Computed values

| compound | system | functional | remark | normalized out-of-plane polarization P/P_bulk in the middle of the film [%] |
|---|---|---|---|---|
| (0001)-oriented wurtzite-type ZnO between Ti(0001) electrodes at zero bias | 8 cation planes thick, hcp Ti strained to fit the film, single domain | r²SCAN+rVV10 | not checked against measurements; an electrode reconstructed; an interface reacted; carriers spilled into the film in r2SCAN+rVV10, so barriers and fields reflect a pinned band edge, not the interface | 102 |